{"formula": "amorphous SiO₂ with a surface OH density of 4.1 nm⁻²", "case": "band of the symmetric C-H stretch of CH3 bonded to N (2 modes per cell) at the reacting site after the step O-H* + O-Hf(C5H5)(NMe2)2* → (O)2Hf(C5H5)(NMe2)* + HNMe2 (earlier: HfCp(NMe2)3 binds at O-H and loses NMe2 as HNMe2), 1.5 nm² cell", "xc": "r2SCAN+rVV10", "remark": "one small patch, and a learned potential made the glass; the product may have lower forms", "average length of the stretching bonds [Å]": 1.100, "bond-parallel Cartesian force constant k∥ between the two bonded atoms [eV/Å²]": 27.8}
{"formula": "clean Si(111)-2×2 with adatoms", "case": "band of the symmetric B-H stretch of BH2 bonded to Si (one mode per cell) at the reacting site after the step BH3(g) → BH2* + H* (at an adatom and the nearest rest atom (bare Si and bare Si)), 1.5 nm² cell", "xc": "DFT-PBEsol", "remark": "the product may have lower forms", "average length of the stretching bonds [Å]": 1.207}
{"formula": "amorphous Si₃N₄ at surface coverages of 4.3 nm⁻² for NH₂ and 4.3 nm⁻² for NH", "case": "band of the N-H stretch of NH bonded to two Si (2 modes per cell), 1.2 nm² cell", "xc": "rev-vdW-DF2", "remark": "one small patch, and a learned potential made the glass", "average length of the stretching bonds [Å]": 1.020}
{"formula": "(OH + H)/Ge(100)-(2×1) with one pair on every dimer and all pairs oriented alike along the row", "case": "band of the symmetric C-H stretch of CH3 bonded to Si (3 modes per cell) at the reacting site after the step O-H* + SiMe3(NMe2) → O-SiMe3* + HNMe2, 1.3 nm² cell", "xc": "r2SCAN+rVV10", "remark": "the product may have lower forms", "average length of the stretching bonds [Å]": 1.094, "bond-parallel Cartesian force constant k∥ between the two bonded atoms [eV/Å²]": 30.0}
{"formula": "AlN(0001), with OH on three in four of the top Al atoms and H2O on the rest", "case": "band of the O-H stretch of OH bonded to Al (2 modes per cell), 1.0 nm² cell", "xc": "DFT-PBEsol", "remark": "the slab has an unscreened polarization field", "average length of the stretching bonds [Å]": 0.973}
{"formula": "hydroxylated α-Al2O3(0001), with 15.3 bridging OH per nm²", "case": "band of the Si-N stretch of N bonded to two C and Si (one mode per cell) at the reacting site after the step O-H* + SiMe2(NMe2)2 → O-SiMe2(NMe2)* + HNMe2, 1.4 nm² cell", "xc": "rev-vdW-DF2", "remark": "the product may have lower forms", "average length of the stretching bonds [Å]": 1.776}
{"formula": "Cu(111) with no preadsorbed species", "case": "band of the C-H stretch of CH bonded to two C and Cu (one mode per cell) at the reacting site after the step aniline → NHPh* + H* (aniline dissociates at a bond to H), 0.9 nm² cell", "xc": "r2SCAN+rVV10", "remark": "the product may have lower forms", "average length of the stretching bonds [Å]": 1.089, "bond-parallel Cartesian force constant k∥ between the two bonded atoms [eV/Å²]": 30.8}
{"formula": "clean Si0.5Ge0.5(001)-2×1", "case": "band of the antisymmetric Si-Cl stretch of Cl bonded to Si (one mode per cell) at the reacting site after the step SiH2Cl2(g) → SiHCl2* + H* (at the two atoms of one dimer (bare Si and bare Si)), 2.5 nm² cell", "xc": "DFT-PBEsol", "remark": "the product may have lower forms", "average length of the stretching bonds [Å]": 2.061}
{"formula": "hydroxylated monoclinic HfO2(-111), with 2.3 terminal OH and 2.3 bridging OH per nm²", "case": "band of the O-H stretch of hydrogen-bonded OH bonded to two Hf (the higher in wavenumber of 2 such; one mode per cell) at the reacting site after the step O-H* + Hf(OMe)4 → O-Hf(OMe)3* + MeOH, 1.3 nm² cell", "xc": "DFT-PBEsol", "remark": "the product may have lower forms", "average length of the stretching bonds [Å]": 0.998}
{"formula": "amorphous Si₂N₂O surface terminated with 1.7 NH₂, 3.4 OH and 3.4 NH groups per nm²", "case": "band of the Si-O stretch of OH bonded to Si (mixed with the motion of the slab's own bonds; the higher in wavenumber of 2 such; 3 modes per cell), 1.2 nm² cell", "xc": "r2SCAN+rVV10", "remark": "one small patch, and a learned potential made the glass", "average length of the stretching bonds [Å]": 1.626, "bond-parallel Cartesian force constant k∥ between the two bonded atoms [eV/Å²]": 27.4, "relative contribution of the named vibration to the band [%]": 35}